Simulation summary

* Pt2TiSe3Te3 (P3m1): rVV10 lowest optical phonon at the zone centre (negative if imaginary) 25.71 cm⁻¹
* PtCu6 (Fmmm): EAM (force field) lowest optical phonon at the zone centre (negative if imaginary) -77.19 cm⁻¹
* Cd2Li2PSb (R3m): PET-OMat-S (machine-learned potential) lowest optical phonon at the zone centre (negative if imaginary) 41.33 cm⁻¹
* AlFeKH6 (P312): PBEsol lowest optical phonon at the zone centre (negative if imaginary) 83.24 cm⁻¹
* Ba9Te2SeC9 (P-62m): SevenNet-l3i5 (machine-learned potential) lowest optical phonon at the zone centre (negative if imaginary) 28.80 cm⁻¹
* CsAsH (C2/m): PET-MAD-S 1.6 (machine-learned potential) lowest optical phonon at the zone centre (negative if imaginary) 40.69 cm⁻¹
* YSc2InN (P4/mmm): MACE-MPA-0 (machine-learned potential) lowest optical phonon at the zone centre (negative if imaginary) 95.10 cm⁻¹
* AlGa2As2P (Imm2): PBEsol lowest optical phonon at the zone centre (negative if imaginary) 77.93 cm⁻¹
* CaTiCl6 (R-3): SevenNet-l3i5 (machine-learned potential) lowest optical phonon at the zone centre (negative if imaginary) 73.42 cm⁻¹
* InFeO4 (P2_1/c): MACE-MPA-0 (machine-learned potential) lowest optical phonon at the zone centre (negative if imaginary) 88.78 cm⁻¹
* MnZnGe (P4/nmm): PET-OMat-S (machine-learned potential) (remark: not the ground state) lowest optical phonon at the zone centre (negative if imaginary) 92.39 cm⁻¹
* MoHf2Si2 (C2/m): PET-OMat-S (machine-learned potential) lowest optical phonon at the zone centre (negative if imaginary) 65.70 cm⁻¹